rev-vdW-DF2 run on CH3CH2OH* → CH2CH2OH* + H* on acac-precovered Ru(0001) (2.5 acac/nm²), 1.59 nm² cell, acac: acetylacetonate (remark: this method missed its lab check on clean surfaces' barriers) finished: activation barrier from the adsorbed reactant = 0.70 eV, reverse activation barrier from the separately adsorbed products = 0.44 eV
RPBE//rev-vdW-DF2 run on reaction CoH(PF3)4* → CoH(PF3)3* + PF3* on Co/Si-terminated CoSi(100) precovered with 6.4 Cl per nm², A = 1.56 nm² (remark: the reactant is unbound in this method, so this means little) finished: activation barrier from the adsorbed reactant = 1.82 eV
optB88-vdW//rev-vdW-DF2 run on bond cleavage in CH3Br* yielding CH3* and Br* on the Mo/N-terminated (001) facet of β-phase Mo2N (remark: the same calculation in rev-vdW-DF2 missed its lab check; a structure isn't fully relaxed) finished: activation barrier from the adsorbed reactant = 0.30 eV, energy of the transition state relative to the gas-phase reactant = -0.60 eV
rev-vdW-DF2 run on the reaction HCOOH* → HCOO* + H* on Mo(321) precovered with 1.2 C6H6 per nm², 1.67 nm² cell (remark: this method missed its lab check on clean surfaces' barriers) finished: activation barrier from the adsorbed reactant = 0.48 eV, reverse activation barrier from the separately adsorbed products = 1.91 eV
optB88-vdW//rev-vdW-DF2 run on reaction Pt(CH3)3(Cp)* → Pt(CH2)(CH3)2(Cp)* + H* on Si-terminated PtSi(011) (axes b < a < c) precovered with 3.8 CH3 per nm², A = 1.58 nm² (remark: the same calculation in rev-vdW-DF2 missed its lab check on clean surfaces' barriers) finished: activation barrier from the adsorbed reactant = 2.25 eV, energy of the transition state relative to the gas-phase reactant = 0.47 eV
rev-vdW-DF2 run on acetylacetonate ligand loss from AlH2(acac)* on Al-terminated Ni2Al3(10-11), leaving AlH2* and acac* on the surface, acac: acetylacetonate (remark: this method missed its lab check; a bond is so stretched that an adsorbate may be little more than its pieces; the saddle has no imaginary mode on a rigid slab; the barrier may be far too high, as the path may not begin at the reactant's lowest pose) finished: activation barrier from the adsorbed reactant = 0.84 eV
optB88-vdW//rev-vdW-DF2 run on CH3CH2OH* → CH3CHOH* + H* on Ir(111) at a MeCp precoverage of 1.9 nm⁻², A = 1.61 nm² (remark: the same calculation in rev-vdW-DF2 missed its lab check on clean surfaces' barriers) finished: activation barrier from the adsorbed reactant = 0.73 eV, reverse activation barrier from the separately adsorbed products = 0.86 eV
r2SCAN+rVV10//rev-vdW-DF2 run on reaction Ni(iPr-dad)2* → Ni(iPr-dad)* + iPr-dad* on Al/Ni-terminated NiAl(110) precovered with 1.8 CH3CH(CH2)CH3 per nm², 1.64 nm² cell, iPr-dad: 1,4-diisopropyl-1,4-diazabutadiene (remark: the same calculation in rev-vdW-DF2 missed its lab check on clean surfaces' barriers; DFT didn't follow the whole path) finished: activation barrier from the adsorbed reactant = 0.64 eV
RPBE//rev-vdW-DF2 run on CH3NC* → CH2NC* + H* on Al/Ru-terminated RuAl(110) finished: activation barrier from the adsorbed reactant = 1.16 eV
r2SCAN+rVV10//rev-vdW-DF2 run on reaction Si2H6* → SiH3SiH2* + H* on Si-terminated CoSi2(111) precovered with 2.7 Me-amd per nm², 1.49 nm² cell, Me-amd: N,N'-dimethylacetamidinate (remark: the same calculation in rev-vdW-DF2 missed its lab check on clean surfaces' barriers; the layer has a lower arrangement that the search missed) finished: activation barrier from the adsorbed reactant = 0.75 eV, energy of the transition state relative to the gas-phase reactant = 0.30 eV
optB88-vdW//rev-vdW-DF2 run on CHCHCH* → C2H2* + CH* on Rh(100) (remark: the same calculation in rev-vdW-DF2 missed its lab check) finished: activation barrier from the adsorbed reactant = 1.03 eV
r2SCAN+rVV10//rev-vdW-DF2 run on the reaction Ni(CH2CHCH2)(Cp)* → Ni(Cp)* + CH2CHCH2* on Ni/Si-terminated NiSi(111) precovered with 2.6 N(CH3)2 per nm², 1.16 nm² cell (remark: the same calculation in rev-vdW-DF2 missed its lab check on clean surfaces' barriers; the layer rearranges into a higher form than its reference, and a lower one may exist; the barrier may be too high, as the path starts above the reactants' lowest state) finished: activation barrier from the adsorbed reactant = 1.02 eV
r2SCAN+rVV10//rev-vdW-DF2 run on reaction Ti(C6H6)2* → Ti(cyclo[CCHCHCHCHCH])(C6H6)* + H* on Si-terminated C54-TiSi2(111) precovered with 13.2 H per nm², A = 1.82 nm² (remark: the same calculation in rev-vdW-DF2 missed its lab check on clean surfaces' barriers; the surface itself rearranges; the layer rearranges into a lower form than its reference; the layer has a lower arrangement that the search missed; counts from the reactant's rearranged layer; the search may have missed a lower arrangement of the layer; may include a further rebuilding of the surface) finished: activation barrier from the adsorbed reactant = 1.02 eV
rev-vdW-DF2 run on reaction C2* → 2 C* on Al/Co-terminated CoAl(110) precovered with 6.6 AlCl per nm², A = 0.91 nm² (remark: this method missed its lab check on clean surfaces' barriers) finished: activation barrier from the adsorbed reactant = 2.22 eV, reverse activation barrier from the separately adsorbed products = 2.33 eV, energy of the transition state less that on the clean surface, both relative to the gas = 1.22 eV
RPBE//rev-vdW-DF2 run on splitting of surface-bound WO2Cl into adsorbed WO2 and one chlorine adatom on the silicon-terminated (112) face of tetragonal WSi2 precovered with 12.9 oxygen atoms per square nanometer, A = 1.24 nm² (remark: the surface itself rearranges; the layer rearranges into a higher form than its reference, and a lower one may exist; the saddle has no imaginary mode on a rigid slab; may include a further rebuilding of the surface) finished: activation barrier from the adsorbed reactant = 0.29 eV, reverse activation barrier from the separately adsorbed products = 0.34 eV
RPBE//rev-vdW-DF2 run on *SiH3N(CH3)2 decomposition to *N(CH3)2 + *SiH3 over the Si-terminated (10-12) facet of TaSi2 already covered by 7.9 Cl adatoms per nm², A = 1.53 nm² (remark: the surface itself rearranges; the layer rearranges into a higher form than its reference, and a lower one may exist; an adsorbed state may be short-lived; it may split as it lands; the layer has a lower arrangement that the search missed; may include a further rebuilding of the surface; the reactant is unbound in this method, so this means little) finished: activation barrier from the adsorbed reactant = 0.67 eV